DFT results

compound & system & functional & remark & adsorption energy (negative if bound) [eV] \\
\hline
EtOH adsorbed on dried amorphous SiO2, with strained, exposed Si and 1.4 free OH per nm² & coverage 0.69 per nm², intact & CCSD(T)-corrected RPA+rSE//r2SCAN+rVV10 & this method missed its lab check; one small patch, and a learned potential made the glass; the surface is metastable, as it has a lower form & -1.41 \\